Q: What does DFT-PBEsol give for Pt2Pd2Fe3Co3 in Pmm2 (1 + 1 superlattice)?
A: The average distance between Fe and its 11 nearest neighbours is 2.558 Å.